{"formula": "V3CrCoB4", "sg": "Cm", "xc": "r2SCAN meta-GGA", "crystal density [g/cm^3]": 6.35, "cohesion energy [eV/atom]": 5.88, "total DOS at the Fermi energy [per eV per atom]": 0.488}
{"formula": "YHfPd6", "sg": "Fm-3m", "xc": "r2SCAN meta-GGA", "crystal density [g/cm^3]": 11.48, "decomposition energy (negative if stable) [meV/atom]": 1, "cohesion energy [eV/atom]": 5.28, "total DOS at the Fermi energy [per eV per atom]": 0.14}